Calculated properties

Rb3Ba10Cu2Nb15O50 (P2/m); r2SCAN; net moment: 0.00 μB/atom
Cu13O12(O2) (P-1); r2SCAN+U+rVV10; net moment: 0.00 μB/atom
Rb2Ge2SiO7 (Cc); r2SCAN+rVV10; net moment: 0.00 μB/atom
TlGeAsO6 (P-31c); r2SCAN+rVV10; net moment: 0.00 μB/atom
Pd3AuS4 (P42/m); r2SCAN; net moment: 0.00 μB/atom
Cs3KW2S8 (C2/c); HSE06+D3; net moment: 0.00 μB/atom
Ag3Al5S9 (C2); r2SCAN+rVV10; net moment: 0.00 μB/atom
RhGe (Pm-3m); r2SCAN; net moment: 0.20 μB/atom